First-principles data

| formula | symmetry | system | functional | remark | site energy (0.3 Å from the fault's middle towards the anion face, in cubic stacking) [eV] | site energy (2.2 Å from the fault's middle towards the cation face, in cubic stacking) [eV] |
|---|---|---|---|---|---|---|
| SiC | P6₃mc | substitutional B on the C site at the (4,1) stacking fault on the (0001) plane, 4H polytype, Zhdanov notation read towards the Si face, charge state -1, referenced to its bulk cubic site on the lower-energy side of the polar fault | HSE06 on r2SCAN geometries (VASP) | not checked against measurements; uncertain by about 0.005 eV from the potential step across the fault | 0.031 | -0.063 |